DFT results

monoclinic TaSn₂S₃Te₂Se (Cm) by rev-vdW-DF2 -> electronic density of states near the Fermi level (within about 0.4 eV) 0.402 states/eV per atom, ΔE_mix vs. Cm TaSn₂S₃Se₃ and Cm TaSn₂S₃Te₃ -5.516 meV atom⁻¹
Ta2RuAl3 (P63/mmc), (10-10) surface, 8.8 Å film by GGA-PBEsol -> electronic density of states near the Fermi level (within about 0.2 eV) 0.639 states/eV per atom